Simulation summary

Al4Pt2V (space group R-3m, #166) (+2% uniaxial strain parallel to [1-100]) was studied in SevenNet-l3i5 (machine-learned potential) (remark: not the ground state), where its energy relative to the unstrained cell equals 2.184 meV/atom and its uniaxial stress, positive in tension equals 2.218 GPa.
Pd7V (space group I4/mmm, #139) (+1% isotropic strain within the (110) plane) was studied in GFN1-xTB (tight binding), where its energy relative to the unstrained cell equals 1.927 meV/atom and its mean in-plane stress, positive in tension equals 1.796 GPa.
Hg3S4Se2Zn3 (space group P3m1, #156) (-0.75% uniaxial strain parallel to [11-20]) was studied in r2SCAN, where its energy relative to the unstrained cell equals 0.250 meV/atom and its uniaxial stress, positive in tension equals -0.417 GPa.
Ti2CrN3 (space group I4/mmm) (-1.5% biaxial strain in the (001) plane) was studied in MACE-MPA-0 (machine-learned potential), where its energy relative to the unstrained cell equals 8.595 meV/atom and its mean in-plane stress, positive in tension equals -10.64 GPa.